First-principles data

r²SCAN+rVV10 gives C10H22N4O8 in P1 a mean electron effective mass of 3.60 electron masses. r2SCAN predicts that Ba2Au4Zn3Sn in P-4m2 has a states at Fermi level with spin-orbit coupling of 0.37 per eV per atom. r2SCAN predicts that Y3NiRh2 in P4/mmm (remark: metallic, and in good metals electrons carry most of the heat) has a bulk over shear modulus of 2.87, a longitudinal sound speed of 4.56 km/s, a transverse sound speed of 2.22 km/s, a mean sound speed of 2.50 km/s, a Debye temperature of 275 K and a minimum lattice thermal conductivity of 0.69 W/(m K). r2SCAN predicts that BaPt3GeSi in Cmcm has a quadrupole coupling size (Ge) of 37.5 MHz, a highest NQR line (Ge) of 6.22 MHz, a field gradient Vzz (Si) of -3.30 ×10²¹ V/m² and a field gradient's asymmetry (Si) of 0.06. r²SCAN+rVV10 predicts that NbTe3 in P2_1/m has a unscreened plasma energy of free electrons of 3.92 eV, a least unscreened plasma energy over polarisations of 1.06 eV, a lowest plasmon of 18.04 eV, a sunlight absorbed by an opaque piece of 54 %, a daylight through a 10 nm film of 33 % and a width of hyperbolic range of 0.26 eV. r²SCAN+rVV10 predicts that La3SnO in Cmmm has a reflectance (450 nm) of 46 %, a reflectance (550 nm) of 50 %, a reflectance (633 nm) of 51 % and a reflectance (650 nm) of 51 %. r2SCAN gives Ca3Zn2Si2 in C2/m a mean Bader charge (Ca) of 1.35 e, a mean Bader charge (Zn) of -0.58 e and a mean Bader charge (Si) of -1.45 e. r²SCAN+rVV10 gives C20H28NiS6 in P-1 a mean electron effective mass of 2.90 electron masses.